Hf2W3VC6 in P3m1, trigonal by r2SCAN+SOC => E_f -0.37 eV/atom
Ir6Al2B in Fm-3m, cubic by TM (remark: doubtful: it includes the strain energy of another functional's geometry) => E_f -0.37 eV/atom
La2GaSi2 in Immm, orthorhombic by PBEsol+D3(BJ) (remark: doubtful: it includes the strain energy of another functional's geometry) => E_f -0.69 eV/atom
ordered La3Sn0.5Si0.5C in Fm-3m, cubic by LAK => E_f -0.47 eV/atom
MgZrCuZn in F-43m, cubic by RPA@r2SCAN => E_f -0.20 eV/atom
CaZn5O6 in C222 by r²SCAN => E_f -1.84 eV/atom
Li2LaBiSeS3 in Pm, monoclinic by rSCAN (remark: doubtful: it includes the strain energy of another functional's geometry) => E_f -1.45 eV/atom
BaSrScAsO6 in F-43m, cubic by GGA-PBEsol => E_f -2.71 eV/atom
SnPb3C2Ge2 in Pmm2, orthorhombic by SOGGA => E_f 0.95 eV/atom
ordered Zn0.75Hg0.25S0.5Se0.5 in R3m, rhombohedral by SevenNet-0 (machine-learned potential) => E_f -0.58 eV/atom
Ti5MoCo4 in P4/mmm, tetragonal by r2SCAN+rVV10 => E_f -0.25 eV/atom
V2Mo in Fmmm, orthorhombic by RPA@r2SCAN => E_f -0.04 eV/atom